DFT results

Al4RhYGe2(11-20) surface in R-3m, thickness t = 4.1 Å | hybrid DFT (HSE06) (remark: doubtful: it includes the strain energy of another functional's geometry) | surface energy σ: 1.23 J m⁻²
TaOCl2Br in C2/m, neutral vacant Ta site, 30-atom cell, chemical potentials of the pure elements | HSE06+D3(BJ) (remark: doubtful: it includes the strain energy of another functional's geometry) | ΔE_f: 11.48 eV
Rh2CeB2C(100) surface in I4/mmm, thickness t = 7.6 Å | BEEF-vdW (remark: doubtful: it includes the strain energy of another functional's geometry) | surface energy σ: 1.98 J m⁻²
Ti3NbMn4 in Pmmm, V substituting for Ti (14-fold site), 1 in 12 | optB88-vdW | D(E) averaged from about 0.4 eV below to about 0.4 eV above E_F: 0.960 states/eV per atom